First-principles data

crystal, case, method, remark, ⁷¹Ga quadrupolar coupling constant C_Q [MHz]
amorphous InGaZnO4 of low density (5.24 g/cm³), "Ga atom (bonded to 4 O; 3.66 Å from the defect) at an O vacancy (charge 0; the missing O was bonded to 2 In and 2 Zn; nearest metals In at 1.5 Å, Zn at 2.3 Å, In at 2.3 Å, Zn at 3.3 Å and Ga at 3.4 Å)", LAK on r2SCAN geometries, such values missed their lab check; a learned potential made the glass, 16.2